GGA-PBE run on ordered AgI₀.₇₅Cl₀.₂₅ [Pm3̄m, no. 221] finished: mean electron effective mass = 0.30 m_e
HSE03 run on WTeSe, nanosheet, biaxially strained in plane by +2.25% finished: calculated smallest direct gap = 1.505 eV